Simulation summary

CsMgBi (P4/nmm) / revTPSS / mean electron effective mass: 0.09 electron masses
ordered Hf₀.₅Zr₀.₅O₂ (P4̄m2), uniaxial strain ∥ [001]: -1.5% / DFT (r2SCAN) / computed band gap: 4.57 eV
CdPbS2 (P-4m2) / DFT (r2SCAN) / lowest optical phonon at the zone centre (negative if imaginary): 39.06 cm⁻¹
B2 ruthenium monoaluminide (Pm3̄m), ε_biax = +1% in the (111) plane, all other strains zero / PET-MAD-S 1.6 (machine-learned potential) / energy relative to the unstrained cell: 3.850 meV/atom / mean in-plane stress, positive in tension: 4.533 GPa
ordered MnS₀.₅Te₀.₅ (Cm) / DFT (PBE) / mean distance from the Mn site to its 4 nearest neighbours: 2.602 Å
ordered Mg₀.₅Zn₀.₅O (Pmn2₁) / DFT-LDA (remark: doubtful: it includes the strain energy of another functional's geometry) / formation energy: -2.31 eV per atom
TiSi₂O₆ (C2), ε_biax = +1.5% in the (001) plane, all other strains zero / r²SCAN+D3(BJ) / computed smallest direct gap: 4.859 eV
Sn2HfTiO6 (Amm2), +1.2% uniaxial strain along [001] / DFT (PBEsol) / lattice constant a: 7.801 Å / lattice constant b: 5.723 Å / lattice constant c: 5.998 Å / density: 6.943 g/cm³ / mean distance to the nearest neighbour: 1.969 Å / shortest distance from O to its first shell of neighbours: 1.821 Å
MnFe₂ (P3̄m1) / MEAM (force field) / volume: 11.9 Å³ per atom
Sc₆GaAlN₈ (P3m1) / MACE-MPA-0 (machine-learned potential) (remark: doubtful) / formation energy: -1.56 eV per atom
In3Ga3PSb5 (Cm) / PET-OMAD-S (machine-learned potential) / shear modulus (Hill average): 23.08 GPa / Young's modulus (Hill average): 59.60 GPa
Sn₂CdSeTe₂ (P3m1) / AM05 / volume: 28.2 Å³ per atom